DFT-r2SCAN gives tetragonal magnesium boron nitride (Mg3BN3) (P4/mmm) (15 GPa) a relative volume change of -9.283 %.
DFT-r2SCAN predicts that hexagonal In2GaAlO6 (P-6m2) (10 GPa) has a relative volume change of -4.374 %.
DFT-r2SCAN gives trigonal AlBN2 (P3m1) (2 GPa) a relative volume change of -0.759 %.
DFT-r2SCAN gives trigonal AuCuCoSn (P3m1) (10 GPa) a relative volume change of -7.062 %.
DFT-r2SCAN gives tetragonal BaCaAg2Te2F2 (P4mm) (2 GPa) a relative volume change of -3.564 %.
DFT-r2SCAN predicts that tetragonal HfZr2SiO8 (I-42m) (20 GPa) has a relative volume change of -7.096 %.
DFT-HSE06 predicts that tetragonal AgCd2InS4 (I-42m) (6 GPa) has a relative volume change of -8.175 %.
DFT-r2SCAN predicts that trigonal HfTiSnO6 (P312) (3 GPa) has a relative volume change of -1.376 %.